Q: What does r²SCAN give for Pd2Cu2Au3 [C2/m]?
A: The CIE L* is 81, the colour parameter a* is 1, the b* coordinate in CIELAB colour space is 5 and the metric chroma C*_ab is 5.

Task: estimate the r²SCAN result for Pd12PtSn3 [P4/mmm].
Answer: CIE L* 83, colour parameter a* -1, b* coordinate in CIELAB colour space 2 and metric chroma C*_ab 2